DFT results

Formula  Symmetry  Case  Method  E_form [eV/atom]  measured
NdCrO3  Pnma  -  r2SCAN meta-GGA  -3.16  -
Ag2FeF6  P42/m  -  r2SCAN+U  -1.85  -
Ba2AlF7  P42/m  -  DFT (PBE)  -3.76  -
SrZn(CO3)2  P-4n2  -  DFT-LDA  -2.10  -
Hf2OsIrP2  P-62m  spin-paired calculation  r2SCAN meta-GGA  -1.04  -
LaMnSiF  P4/nbm  -  r2SCAN meta-GGA  -1.91  -
SrFe2As2  I4/mmm  -  r2SCAN meta-GGA  -0.64  -
HfOsP  P-62m  -  r2SCAN meta-GGA  -0.95  -
CeNiP  P63/mmc  -  r2SCAN meta-GGA  -1.27  -
Th2Co15Br2  P-3  -  r2SCAN meta-GGA  -0.22  -
ReO3-type FeF3  Pm-3m  -  r2SCAN+U  -2.63  FeF3 (R-3c): formation enthalpy -1042 kJ/mol (298 K)
C1b MnNiSb  -  -  r2SCAN meta-GGA  -0.38  -
Mn2OCl4  I41/amd  -  r2SCAN+U  -1.22  -
TaRe  Pm-3m  -  r2SCAN meta-GGA  -0.51  -
AlPO4  I-4  -  r2SCAN meta-GGA  -2.85  AlPO4 (phase not stated): formation enthalpy -1733 kJ/mol (298 K)
CsFeF4  P4/mmm  -  r2SCAN+U  -2.84  -
MnCo4SiB2  I4/mcm  -  r2SCAN meta-GGA  -0.28  -
HoSF  P4/nmm  -  r2SCAN meta-GGA  -3.36  -
KCo2Se2  I4/mmm  -  r2SCAN meta-GGA  -0.60  -
Ni2B  I4/mcm  -  r2SCAN meta-GGA  -0.29  formation enthalpy -63.8 kJ/mol (tetragonal, 298 K)
RbCoO2  I-42d  -  r2SCAN meta-GGA  -1.43  -
Mo2Ni3Si Laves phase  -  -  r2SCAN meta-GGA  -0.34  -
MnFe6PtN2  I4/mmm  -  r2SCAN meta-GGA  -0.21  -
SrSiO3  I-4  -  r2SCAN meta-GGA  -3.10  SrSiO3 (C2/c): formation enthalpy -389.8 kcal/mol (298 K)